Calculated properties

When ScSbSe₃ in P2₁/m is calculated with rVV10 (remark: without LO-TO splitting), the ω_max(Γ) is 246 cm-1.

When Ba₂PdCu₃Ga₄ intermetallic in P4̄m2 is calculated with PET-OMat-S (machine-learned potential) (remark: doubtful: it relaxed to a cell whose proportions differ from the given one's by over 8%; without LO-TO splitting), the ω_max(Γ) is 186 cm-1.

When gallium palladium telluride (GaPd₆Te) in P4/mmm is calculated with PET-OMat-S (machine-learned potential) (remark: without LO-TO splitting), the ω_max(Γ) is 195 cm-1.

We ran MACE-MPA-0 (machine-learned potential) on zirconium nickel silicide (ZrNiSi₃) in P2/m (remark: without LO-TO splitting) and found that its ω_max(Γ) is 475 cm-1.